Calculated properties

compound & symmetry & case & theory & remark & net magnetic moment μ [μB per atom] \\
\hline
La3Co3Bi(0001) surface & P6_3/m, no. 176 & thickness t = 10.6 Å & HISS & - & 0.44 \\
L12 Fe3Ga & - & - & r2SCAN & - & 1.82 \\
KNaEuNbO5(100) surface & P4/nmm, no. 129 & thickness t = 5.6 Å & HSE06 & - & 0.67 \\
FePt5(101) surface & P4/mmm, no. 123 & thickness t = 8.0 Å & r2SCAN & - & 0.71 \\
Ir4Co5 & - & thin film exposing the (110) face, slab thickness ca. 11 Å, Miller indices {100} in the underlying cubic lattice, Rh substitution at the outermost Co positions & PBEsol & - & 0.37 \\
LaPu2B6C3 & R-3m, no. 166 & - & HSE06 & not the ground state & 0.80 \\
MnPd2Ga & - & thin film exposing the (100) face, thickness ≈ 8 Å, indexed as {110} in the underlying tetragonal cell, In substituted for the outermost Ga & LDA & - & 1.04 \\
Zr6Mn7 & R-3m & (10-11) surface, 8.4 Å film & HISS & doubtful: the cells may be in different spin or electronic states, so their differences needn't come from the stated change & 1.45 \\
FeBi2HfO6 & P21/c & (010) surface, 12.0 Å film & TM & - & 0.40 \\
MnFe2Co & P-6m2, no. 187 & - & r2SCAN & - & 2.79 \\
TiCoAl2(11-20) surface & R-3m, no. 166 & thickness t = 8.3 Å & r2SCAN & - & 0.52 \\
Pt3Ag2 & - & thin film exposing the (0001) face, thickness ~12 Å, Ni replacing the outermost Pt atoms & PBEsol & - & 0.22 \\